At the r²SCAN level, P on the O site ($\mathrm{P_{O}}$) (site 3 of 3) in WAlO$_{4}$ (C2/m) (1/24 substitution) shows a total spin moment m$_{s}$ of the cell of 1 Bohr magnetons and a largest local magnetic moment (spin contribution) of 0.295 Bohr magnetons. At the PBEsol level, the (100) surface of UCuBi2 (P4/nmm) (4.5 Å film) (remark: not the ground state) shows an E$_{surf}$ of 0.77 J/m². At the r²SCAN level, the (010) surface of Sr3Al2Sn4 (C2/m) (6.8 Å film) shows an E$_{vac}$ − E$_{F}$ of 3.29 eV. According to HSE06, S on the Te site ($\mathrm{S_{Te}}$) (site 2 of 3) in Cd$_{2}$ZnTe$_{3}$ (Cc) (1/18 substitution) has a theoretical largest energy gap near the Fermi level of 1.651 eV and a theoretical occupied-unoccupied gap of 1.651 eV. At the HSE12s level, a neutral vacancy on the Pd sublattice ($\mathrm{V_{Pd}}$) (site 4 of 4) in Pd$_{9}$AuSn$_{2}$ (P4/mmm) (calculated in a cell of 24 atoms) shows an electronic DOS in a window of about ±0.4 eV centered on the Fermi energy of 0.432 states/eV per atom. According to PBEsol, a (010)-oriented surface of TaWMo$_{2}$ (Imm2) (4.5 Å thick film) has an E$_{surf}$ of 3.16 J/m². According to PET-OMat-S (machine-learned potential), ordered BaRuAs$_{0.5}$P$_{0.5}$ (Imma) has a ΔE$_{f}$ of -0.74 eV/atom. At the mBEEF level, Cd substituting for Al (next to 6 Al and 8 Ni) in PtNi2CuAl4 (P4mm) (1 in 16) (remark: doubtful: it includes the strain energy of another functional's geometry) shows a substitution energy E$_{sub}$ of 1.79 eV. According to r2SCAN+D3(BJ), LiBi$_{3}$O$_{4}$At$_{2}$ (Amm2) has a ΔE$_{f}$ of -1.35 eV/atom. According to r2SCAN+SOC, the (110) surface of Gd2Ge2O7 (C2/m) (16.6 Å film) has a net magnetization of 1.27 Bohr magnetons per atom. At the PBEsol level, a neutral N interstitial in CuMn4GaSe8 (I-4m2) (28-atom cell) shows a displacement d$_{max}$ of the most displaced host atom of 0.816 angstrom. According to HSE06, a neutral vacancy on the P sublattice ($\mathrm{V_{P}}$) (next to 1 Ag, 2 Hg and 1 P) in Ag$_{5}$Hg$_{4}$P$_{8}$Cl$_{5}$ (C2/m) (44-atom supercell, referenced to the pure elements) (remark: doubtful: it includes the strain energy of another functional's geometry) has a ΔE$_{f}$ of 2.75 eV.